[r²SCAN] HfNbSi2C4 in Pm, 2/2 SL: mean interatomic distance between hafnium and its 4 nearest neighbouring atoms = 2.170 Å, mean interatomic distance between niobium and its 4 nearest neighbouring atoms = 2.147 Å